Task: estimate the HSE06 result for C incorporated on the B sublattice paired with a N vacancy defect in h-BN (at the measured lattice, charge +1, spin 1/2, about C2v symmetry, nucleus: B with 3 N at 1.42 to 1.48 Å, 2.42 Å from the atom with the most spin, mean of 2 alike) (remark: in a test radical the isotropic part was over 25% off the all-electron value).
Answer: principal ¹¹B hyperfine value (smallest in size) 22.9 MHz, principal ¹¹B hyperfine value (middle in size) 22.9 MHz, principal ¹¹B hyperfine value (largest in size) 32.2 MHz and core-polarization part of the isotropic ¹¹B hyperfine coupling -2.82 MHz